Computed values

compound  space group  functional  remark  ΔHf [eV/atom]
In5Sb4Bi  #160  PET-OMat-S+D3(BJ) (machine-learned potential)  -  0.00
ScVHg  #107  DFT-PBEsol  not the ground state  0.06